Computed values

formula & space group & theory & K$_{0}$ [GPa] \\
\hline
NbSnY & P4/nmm & DFT-r2SCAN & 95 \\
Mg2NiIr3Sn4 & P-4m2 & DFT-r2SCAN & 116 \\
Mg3IrCu2In3 & P-62m & DFT-r2SCAN & 80 \\
CaPtSi$_{2}$Zn & I-4m2 & DFT-r2SCAN & 111 \\
SrAlRuO6 & P312 & DFT-r2SCAN & 101 \\
GaHfPdRh & I-4m2 & DFT-r2SCAN & 188 \\
CaRuN3 & P2/m & DFT-r2SCAN & 88 \\
LiTbCu2P2 & P-3m1 & DFT-r2SCAN & 94 \\